Simulation summary

DFT (r2SCAN) run on Hf4Ru5Sn (space group P4/mmm, no. 123), recoil-free γ-ray resonance absorption by ruthenium-99 finished: mean IS (vs. metallic Ru) = -0.25 mm/s
DFT (r2SCAN) run on Ta3Ru2 (space group P4/mmm, no. 123), recoil-free γ-ray resonance absorption by ruthenium-99 finished: mean IS (vs. metallic Ru) = -0.02 mm/s
DFT (r2SCAN) run on HfV4Ru5 (space group P4/mmm, no. 123), recoil-free γ-ray resonance absorption by ruthenium-99 finished: mean IS (vs. metallic Ru) = 0.07 mm/s
DFT (r2SCAN) run on Zr2Ru5Si2Sb (space group P4/mbm, no. 127), recoil-free γ-ray resonance absorption by ruthenium-99 finished: mean IS (vs. metallic Ru) = -0.41 mm/s
DFT (r2SCAN) run on Zr4Ru5In (space group P4/mmm, no. 123), recoil-free γ-ray resonance absorption by ruthenium-99 finished: mean IS (vs. metallic Ru) = -0.20 mm/s
DFT (r2SCAN) run on Sc2Ru5B2Sb (space group P4/mbm, no. 127), recoil-free γ-ray resonance absorption by ruthenium-99 finished: mean IS (vs. metallic Ru) = -0.32 mm/s
DFT (r2SCAN) run on CoRu4Ir (space group Amm2, no. 38), recoil-free γ-ray resonance absorption by ruthenium-99 finished: mean IS (vs. metallic Ru) = -0.01 mm/s
DFT (r2SCAN) run on CrRu3 (space group Pmm2, no. 25), recoil-free γ-ray resonance absorption by ruthenium-99 finished: mean IS (vs. metallic Ru) = 0.07 mm/s
DFT (r2SCAN) run on PuRuSb (space group P-62m, no. 189), recoil-free γ-ray resonance absorption by ruthenium-99 finished: mean IS (vs. metallic Ru) = -0.34 mm/s
DFT (r2SCAN) run on Mn2Ru4GaGe (space group R-3m, no. 166), recoil-free γ-ray resonance absorption by ruthenium-99 finished: mean IS (vs. metallic Ru) = -0.41 mm/s
DFT (r2SCAN) run on Sc2NiRu5B2 (space group P4/mbm, no. 127), recoil-free γ-ray resonance absorption by ruthenium-99 finished: mean IS (vs. metallic Ru) = -0.13 mm/s
DFT (r2SCAN) run on Sc2TaRu3 (space group Cmmm, no. 65), recoil-free γ-ray resonance absorption by ruthenium-99 finished: mean IS (vs. metallic Ru) = -0.07 mm/s
DFT (r2SCAN) run on TaRu3Al2 (space group P4/mmm, no. 123), recoil-free γ-ray resonance absorption by ruthenium-99 finished: mean IS (vs. metallic Ru) = -0.29 mm/s
DFT (r2SCAN) run on Sc4FeRu3 (space group I4/mmm, no. 139), recoil-free γ-ray resonance absorption by ruthenium-99 finished: mean IS (vs. metallic Ru) = -0.09 mm/s
DFT (r2SCAN) run on Y3Ru3Al (space group Cmcm, no. 63), recoil-free γ-ray resonance absorption by ruthenium-99 finished: mean IS (vs. metallic Ru) = 0.16 mm/s
DFT (r2SCAN) run on Zr5VRu4 (space group P4/mmm, no. 123), recoil-free γ-ray resonance absorption by ruthenium-99 finished: mean IS (vs. metallic Ru) = -0.05 mm/s
DFT (r2SCAN) run on HfZr3Ru4 (space group Pmmm, no. 47), recoil-free γ-ray resonance absorption by ruthenium-99 finished: mean IS (vs. metallic Ru) = -0.06 mm/s